[DFT-HSE06] ordered Zr0.5Ti0.5O [P321]: calculated E_gap = 0.00 eV
[DFT-HSE06] MnNi3Ga2 [P-3m1], +1.5% biaxial strain in the (0001) plane, other dimensions held: calculated E_gap = 0.00 eV
[r²SCAN+D3(BJ)-ATM] ordered AlP0.375As0.5Sb0.125 [Pm]: calculated E_gap = 1.03 eV
[DFT-PBEsol] RbNa2CuSe2 [I4mm]: V/N = 30.1 Å^3/atom
[SevenNet-0 (machine-learned potential)] CoNi5Mg2C2 [I4/mmm]: polycrystalline transverse sound velocity = 1.973 km/s, Debye temperature derived from elastic moduli = 299.2 K
[DFT-HSE06] ZnTl2SiSe4 [I-42m]: calculated E_gap = 1.09 eV
[DFT-PBEsol] WC-type WN: electronic DOS in a window of about ±0.2 eV centered on the Fermi energy = 0.495 states/eV per atom, mean Fermi speed = 7.328 10⁵ m/s, Hill-averaged shear modulus GH = 180.9 GPa, Young's modulus E in the Hill approximation = 472.6 GPa, elastic stiffness coefficient c11 = 687.2 GPa, elastic stiffness coefficient c12 = 209.9 GPa [measured: WN (phase not stated): Young's modulus 390 GPa (single crystal)]
[DFT-PBEsol] ordered BeTe0.25Se0.75 [Amm2]: εs = 7.9
[DFT-HSE06] YCo2SiAs [I4mm]: electronic DOS in a window of about ±0.2 eV centered on the Fermi energy = 0.303 states/eV per atom, spin polarization near the Fermi level = -5.05 %, largest local magnetic moment (spin contribution) = 1.044 Bohr magnetons
[DFT-r2SCAN] FrRbNa2OBr2 [I4mm]: electron effective mass m* = 0.34 m_0
[DFT-HSE06] HfGe [Fm-3m] (remark: doubtful: it includes the strain energy of another functional's geometry): heat of formation = -0.68 eV/atom
[DFT-r2SCAN] Al4N3P [Cm], +2.25% shear, axes [010] and [100]: frequency of the lowest Γ-point optical mode (negative values denote imaginary frequencies) = 159.8 cm^-1
[rev-vdW-DF2] Ca3SnS4 [P4/mmm]: heat of formation = -1.90 eV/atom
[DFT-r2SCAN] BaLaIn2 [P4/mmm]: heat of formation = -0.59 eV/atom
[DFT-r2SCAN] SrCaSb [I4/mmm], at 6 GPa: volume change = -12.39 %
[DFT-r2SCAN] CuAgZnSiS4 [I-4]: theoretical density = 4.229 g cm⁻³, mean nearest-neighbour distance = 2.240 Å, unit-cell parameter a = 5.291 Å, c lattice constant = 11.03 Å, average Si-site bond length (4 nearest neighbors) = 2.150 Å